First-principles data

AlBNP (space group P-6m2, hexagonal) / GGA-PBEsol (remark: doubtful: the gap is so narrow that the bands may be crossed or inverted) / calculated smallest direct gap 0.434 eV
ZrTi2PbS6 (space group P4/mmm, tetragonal) / r2SCAN meta-GGA (remark: doubtful) / density of states within about 0.2 eV of the Fermi level 0.478 states/eV per atom
RuNbO4 (space group Cmmm, orthorhombic), ε_biax = -0.5% in the (010) plane / PET-MAD-S 1.6 (machine-learned potential) / energy relative to the unstrained cell 1.004 meV/atom / mean in-plane stress, positive in tension -2.968 GPa
AuAg4In3 (space group P-6m2) / r2SCAN meta-GGA (remark: doubtful) / density of states within about 0.2 eV of the Fermi level 0.335 states/eV per atom
SiSn (space group P63mc) / GGA-PBEsol (remark: without LO-TO splitting) / highest zone-center phonon 345 cm-1
HfZn4GeSi2N8 (space group P1, triclinic) / PET-OMat-S (machine-learned potential) (remark: without LO-TO splitting) / highest zone-center phonon 841 cm-1
Ga3Al5Te4Se4, 2D sheet, strained -0.8% along both in-plane axes / GGA-PBE (remark: doubtful) / electron affinity 3.7 eV
alpha-Sn (space group Fd-3m, cubic) / vdW-DF-cx / density of states within about 0.2 eV of the Fermi level 0.078 states/eV per atom